Simulation summary

DFT (PBE) run on Ba2CoNiSe4 (space group P4mm) finished: density of states within about 0.2 eV of the Fermi level = 0.649 states/eV per atom, spin polarisation near the Fermi level = -14.65 %, largest spin moment on one atom = 0.583 μB
WC run on In2NP (space group P3m1) finished: density of states within about 0.2 eV of the Fermi level = 0.126 states/eV per atom
DFT (PBEsol) run on LaOs3Si2 (space group P6/mmm) (remark: doubtful) finished: density of states within about 0.2 eV of the Fermi level = 0.887 states/eV per atom
DFT-LDA run on Cu (space group Fm-3m) finished: density of states within about 0.2 eV of the Fermi level = 0.295 states/eV per atom, mean Fermi velocity = 10.99 10⁵ m/s, shear modulus (Hill average) = 71.02 GPa, Young's modulus (Hill average) = 190.5 GPa, elastic constant C11 = 248.7 GPa, elastic constant C12 = 175.5 GPa [experiment: shear modulus = 44.1 GPa (291 K), Young's modulus = 117 GPa (fcc), C11 = 169 GPa (cubic, 298 K), C12 = 121.4 GPa (cubic, single crystal, 298 K)]
PBE+D3(BJ) run on In2SSeTe (space group R3m, #160) finished: density of states within about 0.2 eV of the Fermi level = 0.261 states/eV per atom
WC run on ordered W0.5Mo0.5 (space group R-3m, #166), external pressure of 3 GPa finished: density of states within about 0.2 eV of the Fermi level = 0.752 states/eV per atom, mean Fermi velocity = 6.941 10⁵ m/s
rSCAN run on Cu3Al (space group Pmmn, #59), -1% (001) biaxial strain finished: density of states within about 0.2 eV of the Fermi level = 0.302 states/eV per atom
rev-vdW-DF2 run on PbWS3Se (space group P3m1, #156), external pressure of 3 GPa finished: density of states within about 0.2 eV of the Fermi level = 0.615 states/eV per atom
DFT (PBE) run on ordered W3Ga0.5Al0.5 (space group Pm-3, #200) finished: density of states within about 0.2 eV of the Fermi level = 0.400 states/eV per atom
PBEsol+D3(BJ) run on TlAgSe (space group P4/mmm, #123), external pressure of 15 GPa finished: density of states within about 0.2 eV of the Fermi level = 0.381 states/eV per atom
DFT (PBEsol) run on MgScLuGe2 (space group Cmmm, #65), same cell size and shape as MgCeLuGe2 finished: density of states within about 0.2 eV of the Fermi level = 0.320 states/eV per atom
DFT-LDA run on ordered Ta1.5Nb1.5Sn (space group Pmm2, #25), -1% axial strain in the [100] direction finished: density of states within about 0.2 eV of the Fermi level = 1.135 states/eV per atom